| Crystal | System | Functional | Remark | Result |
|---|---|---|---|---|
| interstitially incorporated N2 molecule in amorphous-phase Ga2O3 | mean across sites adjacent to voids | HISS + transition-state theory with r2SCAN prefactors | a learned potential made the glass; not checked against measurements; a lower hop is often missed; one hop doesn't show how mobile it is | log10 of the lowest-barrier hop rate per second for N2 migration, charge 0, at 100 °C -28.3; log10 of the lowest-barrier hop rate per second for N2 migration, charge 0, at 250 °C -16.7; log10 of the lowest-barrier hop rate per second for N2 migration, charge 0, at 400 °C -10.2 |
| oxygen interstitial (O_i) in low-density amorphous InGaZnO4, density 5.24 g/cc | averaged over sites | r2SCAN + transition-state theory | a learned potential made the glass; not checked against measurements; it may sooner change its charge at most sites; a lower hop is often missed | log₁₀(k/s⁻¹) for lowest-barrier transfer of the O–O bond to a new O pair, q = 0, 100 °C -0.8; log₁₀(k/s⁻¹) for lowest-barrier transfer of the O–O bond to a new O pair, q = 0, 250 °C 3.2; log₁₀(k/s⁻¹) for lowest-barrier transfer of the O–O bond to a new O pair, q = 0, 400 °C 5.4 |
| fluorine incorporated in place of oxygen in an amorphous oxide of In, Ga and Zn in the atomic ratio 10:1:1 | averaged over sites | r2SCAN + transition-state theory | a learned potential made the glass; not checked against measurements; a lower hop is often missed; one hop doesn't show how mobile it is | log10 of the lowest-barrier hop rate per second, charge +1, F moving to another site, at 100 °C -9.2; log10 of the lowest-barrier hop rate per second, charge +1, F moving to another site, at 250 °C -2.7; log10 of the lowest-barrier hop rate per second, charge +1, F moving to another site, at 400 °C 0.9 |
| H at an interstitial site in amorphous In-Sn-Zn oxide (In:Sn:Zn = 3:1:2 at. ratio) | averaged over sites | HSE06 + transition-state theory with r2SCAN prefactors | a learned potential made the glass; not checked against measurements; in r2SCAN it would probably ionise first at some sites; a larger cell would probably lower r2SCAN's barrier at some sites | common logarithm of the jump frequency in s⁻¹ for the lowest-barrier H migration step among metal cations, charge state -1, at 100 °C 2.6; common logarithm of the jump frequency in s⁻¹ for the lowest-barrier H migration step among metal cations, charge state -1, at 250 °C 5.6 |